Calculated properties

crystal  system  method  remark  result
HCOOH* → COOH* + H* on Mo(321) precovered with 6.3 Br/nm²  1.11 nm² cell  RPBE//rev-vdW-DF2  the reactant is unbound in this method, so this means little  activation energy from the adsorbed reactant 0.19 eV
the gas-phase protolysis SiH(CH3)2(N(CH3)2) + H2 → SiH2(CH3)(N(CH3)2) + CH4  -  transition-state theory with Eckart tunneling on ωB97M-V//ωB97X-D3(BJ)  this method missed its lab check on rates  log10(k<sub>∞</sub>/cm³ molecule⁻¹ s⁻¹) at 100 °C -50.2; log10(k<sub>∞</sub>/cm³ molecule⁻¹ s⁻¹) at 200 °C -42.4; log10(k<sub>∞</sub>/cm³ molecule⁻¹ s⁻¹) at 300 °C -37.3; log10(k<sub>∞</sub>/cm³ molecule⁻¹ s⁻¹) at 400 °C -33.7
hydroxylated m-ZrO<sub>2</sub>(001) surface with 7.5 nm⁻² of bridging OH  reaction O-TiCl3* + H2O → O-TiCl2(OH)* + HCl (co-reactant's ligand exchange; following O-H* + TiCl4 → O-TiCl3* + HCl; the grafted Ti is bonded to two O and one OH of the surface), 1.07 nm² cell  r2SCAN+rVV10  -  zero-point vibrational energy (ZPVE) correction to the barrier from the adsorbed state -0.04 eV; ΔE<sub>ZPE</sub> of the TS, referenced to infinitely separated reactants 0.08 eV; ZPE correction to E<sub>ads</sub> (before reaction) 0.12 eV; reaction zero-point energy change ΔZPE (infinitely separated reactants to infinitely separated products) -0.04 eV
hydroxylated α-Al<sub>2</sub>O<sub>3</sub>(0001) surface with 15.3 bridging OH groups per nm²  band of the O-H stretch of weakly hydrogen-bonded OH bonded to two Al (3 modes per cell) at the reacting site after the step O-H* + HfBr4 → O-HfBr3* + HBr, 1.4 nm² cell  DFT-PBEsol  the product may have lower forms  d<sub>avg</sub> of the bonds involved in the stretching mode 0.980 Å